Calculated properties

According to r2SCAN+rVV10, InMe3 adsorbed on hydroxylated wurtzite ZnO(10-10), with 3.0 terminal OH, 3.0 bridging OH and 3.0 H2O per nm² (intact molecule, surface coverage 0.75 nm^-2) (remark: a bond of the surface opens) has a shortest interfacial In-O bond, adsorbate In to substrate O of 2.26 Å and a largest In-C bond length change upon adsorption of 0.038 Å.
According to r2SCAN+rVV10, (3-dimethylaminopropyl)dimethylindium adsorbed on hydroxylated α-Al2O3(0001), with 15.3 bridging OH per nm² (coverage 0.73 per nm², intact) has a shortest interfacial In-O bond, adsorbate In to substrate O of 2.72 Å, a largest In-N bond length change upon adsorption of 0.172 Å, a largest In-C bond length change upon adsorption of 0.019 Å and a largest C-N bond length change upon adsorption of -0.010 Å.